Calculated properties

r²SCAN+rVV10 predicts that HfO$_2$, tetragonal, S.G. P42/nmc (in-plane cell vectors of the polar phase's (001) plane scaled by 0% biaxial strain, own orientation of lowest energy) has a mean q$_B$(Hf) of 2.74 e and a mean q$_B$(O) of -1.37 e. r²SCAN+rVV10 predicts that Hf$_{0.5}$Zr$_{0.5}$O$_2$, tetragonal, S.G. P42/nmc (epitaxially strained to the (001) plane of the polar phase at -1% biaxial strain, in its own lowest-energy orientation, single Hf$_{16}$Zr$_{16}$O$_{64}$ SQS) has a mean q$_B$(Hf) of 2.74 e, a mean q$_B$(Zr) of 2.70 e and a mean q$_B$(O) of -1.36 e.